Simulation summary

Within PET-OMat-S (machine-learned potential), the S_Br defect in cubic antiperovskite Na3OBr (1/8 substitution) is found to have a substitution energy E_sub of 1.45 eV.